MnBaO3 (P-3m1) was studied in OFR2 (remark: not the ground state), where its maximum local spin moment equals 2.689 μ_B. When MnBaO3 (hexagonal, P63/mmc) is measured, the ordered moment is 3 μB (for Mn, 1.8 K).
MnH12TeO9 (R3) (under 3 GPa) was studied in TPSS, where its maximum local spin moment equals 4.582 μ_B.
MnN2O2 (P-3m1) was studied in rev-vdW-DF2, where its maximum local spin moment equals 2.864 μ_B.
MnNb2Te4 (C2/m) (magnetic ordering: UUD) was studied in PBEsol, where its maximum local spin moment equals 3.669 μ_B, its relative total energy (ferromagnetic start = 0) equals -16.05 meV per Mn atom, its electronic density of states near the Fermi level (within about 0.4 eV) equals 0.560 states/eV per atom and its spin polarisation in the vicinity of the Fermi level equals -1.98 %.
CoFeCl3I (P1) was studied in PBEsol, where its maximum local spin moment equals 3.390 μ_B.
Pt3Co (P4/nmm) was studied in PBEsol (remark: doubtful), where its maximum local spin moment equals 1.808 μ_B. In experiments on Pt3Co (Cu3Au type, Pm-3m), the ordered moment is 1.64 μB (for Co, atomically ordered).
Within r²SCAN+D3(BJ), C30H16N9 (P-1) (at 2 GPa) is found to have a maximum local spin moment of 0.074 μ_B.
Within r2SCAN, MnCs2F6 (P-3m1) (biaxially strained by -2% in the (0001) plane) is found to have a maximum local spin moment of 2.777 μ_B.
Within DD-r²SCANH, C10H2CuF12O4 (P-1) (under 2 GPa) is found to have a maximum local spin moment of 0.804 μ_B.
GdSBr (P4/nmm) was studied in r2SCAN, where its maximum local spin moment equals 6.766 μ_B.
GdSF (P4/nmm) was studied in PBEsol, where its maximum local spin moment equals 6.786 μ_B.
Within PBEsol, cubic CaVO3 (Pm-3m) (on the lattice of SrVO3) (remark: doubtful) is found to have a maximum local spin moment of 0.278 μ_B.
Ni2MgO4 (I41/a) (AFM stacking of FM (110) layers) was studied in PBEsol, where its maximum local spin moment equals 0.716 μ_B and its E − E(FM start) equals 17.86 meV per Ni atom.
Within optB86b-vdW+U, Mn2GeCl6 (C2/m) (spins up-up-down-down) is found to have a maximum local spin moment of 4.641 μ_B and a relative total energy (ferromagnetic start = 0) of 0.023 meV per Mn atom.
Eu3Rh8B6 (Fmmm) was studied in PBE+U, where its maximum local spin moment equals 6.710 μ_B.
GdInCl6 (C2/c) was studied in HSE06+D3(BJ), where its maximum local spin moment equals 6.854 μ_B.
Within HSE06, ReRb2F6 (P-3m1) (using the K2ReF6 cell parameters) is found to have a maximum local spin moment of 1.508 μ_B.
Na3Mn2BiO6 (C2/m) (at 10 GPa) was studied in r2SCAN, where its maximum local spin moment equals 3.623 μ_B.
Within HSE06+D3(BJ), VTiSe3Te (Pm) is found to have a maximum local spin moment of 1.721 μ_B.
KMn2F7 (Cmmm) was studied in HSE12s, where its maximum local spin moment equals 3.518 μ_B.
Within PBEsol, Fe3CdO4 (R-3m) is found to have a maximum local spin moment of 3.316 μ_B and an electronic density of states near the Fermi level (within about 0.4 eV) of 0.846 states/eV per atom.
Within HSE12s, RuMn2C6P6 (P-31m) is found to have a maximum local spin moment of 4.232 μ_B.
Within AM05, Bi2OsLiO6 (R3) (remark: doubtful: the smearing may have much effect on the result) is found to have a maximum local spin moment of 1.398 μ_B.
Within WC, CrPt2In (P4/mmm) is found to have a maximum local spin moment of 3.744 μ_B.